We ran PET-MAD-S 1.6 (machine-learned potential) on a neutral vacancy on the scandium sublattice (3-fold site) in As2 Bi1 Sc4 (P2<sub>1</sub>/m, no. 11) (28-atom supercell, referenced to the pure elements) and found that its formation energy is 2.38 eV.
We ran PBEsol+D3(BJ) on a neutral vacancy on the nitrogen sublattice (site 1 of 3) in Al2 In2 N3 P1 (Pm, no. 6) (-2.4% biaxial strain in the (001) plane of the ordered structure, 32-atom supercell, referenced to the pure elements) (remark: doubtful: it includes the strain energy of another functional's geometry) and found that its formation energy is -0.98 eV.
When a neutral P vacancy (next to 3 Ga and 1 In) in InGa2P2Sb (Cm) (36-atom cell, from the pure elements) is calculated with TM (remark: doubtful: it includes the strain energy of another functional's geometry), the formation energy is 2.56 eV.
When a neutral H vacancy in Cs4HClBr2 (P2/m) (32-atom cell, from the pure elements) is calculated with LDA (remark: doubtful: it includes the strain energy of another functional's geometry), the formation energy is 0.12 eV.
When a neutral vacancy on the aluminum sublattice in Al1 Ir7 (Fm-3m, no. 225) (Al-rich limit, 32-atom supercell) is calculated with rev-vdW-DF2 (remark: doubtful: it includes the strain energy of another functional's geometry), the formation energy is 3.23 eV.
We ran PBEsol on a neutral vacancy on the calcium sublattice (site 2 of 3) in Ag6 Ca5 Sr1 (P2/m, no. 10) (24-atom supercell, referenced to the pure elements) and found that its formation energy is 0.90 eV.
We ran PBEsol on a neutral Bi vacancy (6-fold site) in Bi5S8 (F-43m) (26-atom cell, Bi-rich) and found that its formation energy is 4.27 eV.
We ran vdW-DF-cx on a neutral vacancy on the tellurium sublattice in ordered MoSe<sub>1.5</sub>Te<sub>0.5</sub> (R3m, no. 160) (24-atom supercell, referenced to the pure elements) (remark: doubtful: it includes the strain energy of another functional's geometry) and found that its formation energy is 2.27 eV.